crystal	system	method	shortest adsorbate-surface Rh-Rh bond length [Å]	shortest C-Rh distance (adsorbate C, surface Rh) [Å]	d_max(Rh-C) within the adsorbate [Å]	length of the longest C-C bond within the adsorbed species [Å]	d_max(C-O) within the adsorbate [Å]	r(Rh–O) within the adsorbate [Å]
Rh(cyclo[CCHCHCHCH])(CO)2 adsorbed on Rh(111) precovered with 5.7 CO per nm²	lateral cell area: 1.57 nm²	rev-vdW-DF2	2.54	2.00	1.98	1.49	1.24	2.22